Calculated properties

crystal, symmetry, case, method, remark, result
ZrHfO4, #7, "La–Sc defect pair (La_Zr–Sc_Hf), polar orthorhombic phase, Hf and Zr in alternate (001) planes, charge -1, spin 1/2, about C1 symmetry, nucleus: Sc with 7 O at 2.03 to 2.40 Å, part of the defect, 2.09 Å from the atom with the most spin", r2SCAN on HSE06 geometries, this charge is never the stable one, site spin magnetisation (Voronoi-cell integration) -0.009 electrons
hafnon (HfSiO4), -, "Co substituting for Hf (Co_Hf), charge -1, spin 2, about C2v symmetry, nucleus: Si with 4 O at 1.63 to 1.64 Å, 3.61 Å from the atom with the most spin, mean of 2 alike", r2SCAN on HSE06 geometries, -, site spin magnetisation (Voronoi-cell integration) 0.007 electrons
4H-SiC, P63mc, "As on Si's site next to vanadium (V, which isn't a vacancy) on Si's site, 4H polytype, charge +1, spin 1/2, on the hexagonal site of Si and the quasi-cubic site of Si, about Cs symmetry, nucleus: Si with 4 C at 1.87 to 1.90 Å, 3.04 Å from the atom with the most spin", DD-PBE0 on HSE06 geometries, -, site spin magnetisation (Voronoi-cell integration) 0.012 electrons
monoclinic HfO2, P21/c, "S on O's site next to S on O's site, charge +1, spin 1/2, on the O site with 3 Hf at a mean 2.08 Å and the O site with 3 Hf at a mean 2.08 Å, about C1 symmetry, nucleus: Hf with 6 O at 2.04 to 2.25 Å and 1 S at 2.55 Å, 5.09 Å from the atom with the most spin", PBEsol on HSE06 geometries, this charge is never the stable one, site spin magnetisation (Voronoi-cell integration) 0.068 electrons
zinc blende SiGe, #216, "Mn substituting for Si (Mn_Si), an ordered alloy, charge 0, spin 3/2, about C3v symmetry, nucleus: Si with 4 Ge at 2.40 to 2.41 Å, 3.92 Å from the atom with the most spin, mean of 6 alike", DFT-HSE06, may be spin-contaminated; sensitive to the k-mesh, site spin magnetisation (Voronoi-cell integration) -0.023 electrons; s-orbital spin population in the atom's PAW sphere 0.001 electrons; atomic p spin population ρp (PAW sphere) -0.008 electrons; Nd↑ − Nd↓ in the atom's PAW sphere -0.002 electrons
diamond cubic Si, -, "Ge–Te defect pair (Ge_Si–Te_Si), charge +1, spin 1/2, about C3v symmetry, nucleus: Ge with 3 Si at 2.37 to 2.38 Å and 1 Te at 2.73 Å, part of the defect and with the most spin", PBEsol on HSE06 geometries, probably depends on the cell's size; sensitive to the k-mesh, site spin magnetisation (Voronoi-cell integration) 0.071 electrons
β-Si3N4, -, "Hg substituting for Si (Hg_Si), charge +1, spin 3/2, about C1 symmetry, nucleus: Si with 4 N at 1.71 to 1.74 Å, 1.74 Å from the atom with the most spin, the lower in isotropic coupling's size of 2 such", r2SCAN on HSE06 geometries, the ground state is unsure, site spin magnetisation (Voronoi-cell integration) 0.002 electrons
α-quartz GeO2, -, "F–F defect pair (F_O–F_O), charge +1, spin 1/2, about C1 symmetry, nucleus: Ge with 4 O at 1.73 to 1.74 Å, 3.39 Å from the atom with the most spin", PBEsol on HSE06 geometries, this charge is never the stable one, site spin magnetisation (Voronoi-cell integration) 0.019 electrons
zinc blende GaAs, #216, "Au substituting for Ga (Au_Ga), charge +1, spin 3/2, about C3v symmetry, nucleus: Ga with 4 As at 2.45 to 2.46 Å, 4.03 Å from the atom with the most spin, mean of 6 alike", DD-PBE0 on HSE06 geometries, the ground state is unsure, site spin magnetisation (Voronoi-cell integration) 0.017 electrons
α-quartz SiO2, #154, "C–Hf defect pair (C_Si–Hf_Si), charge +1, spin 1/2, about C1 symmetry, nucleus: Si with 4 O at 1.60 to 1.62 Å, 3.38 Å from the atom with the most spin", DD-PBE0 on HSE06 geometries, -, site spin magnetisation (Voronoi-cell integration) -0.001 electrons
C, Fd-3m, "B on C's site next to Mg on C's site, charge +1, spin 1, about C3v symmetry, nucleus: C with 4 C at 1.53 to 1.54 Å, 3.74 Å from the atom with the most spin, mean of 6 alike", r2SCAN on HSE06 geometries, -, site spin magnetisation (Voronoi-cell integration) 0.010 electrons
A-La2O3, -, "Zn substituting for La (Zn_La), charge +2, spin 3/2, about C3v symmetry, nucleus: La with 7 O at 2.35 to 2.80 Å, 2.77 Å from the atom with the most spin, mean of 6 alike", PBEsol on HSE06 geometries, "a lower, rearranged state exists; the ground state is unsure", site spin magnetisation (Voronoi-cell integration) -0.005 electrons
diamond-cubic Ge, -, "Bi–S defect pair (Bi_Ge–S_Ge), at the measured lattice, charge 0, spin 1/2, about Cs symmetry, nucleus: Ge with 3 Ge at 2.44 to 2.47 Å and 1 S at 2.67 Å, with the most spin", DD-PBE0 on HSE06 geometries, this charge is never the stable one; sensitive to the k-mesh, site spin magnetisation (Voronoi-cell integration) 0.310 electrons
rutile SnO2, P42/mnm, "In on Sn's site next to N on O's site, charge +3, spin 1/2, about C1 symmetry, nucleus: Sn with 6 O at 2.01 to 2.16 Å, 3.18 Å from the atom with the most spin", DD-PBE0 on HSE06 geometries, -, site spin magnetisation (Voronoi-cell integration) 0.001 electrons
monoclinic ZrO2, P21/c, "Cl on O's site next to F on O's site, charge +1, spin 1/2, on the O site with 3 Zr at a mean 2.09 Å and the O site with 3 Zr at a mean 2.09 Å, about C1 symmetry, nucleus: Zr with 5 O at 2.11 to 2.21 Å, 1 F at 2.30 Å and 1 Cl at 2.45 Å, with the most spin", DD-PBE0 on HSE06 geometries, -, site spin magnetisation (Voronoi-cell integration) 0.455 electrons
w-AlN, -, "Mn substituting for Al (Mn_Al), charge +2, spin 1, about C3v symmetry, nucleus: Mn with 4 N at 1.80 to 1.81 Å, part of the defect and with the most spin", DD-PBE0 on HSE06 geometries, -, site spin magnetisation (Voronoi-cell integration) 2.170 electrons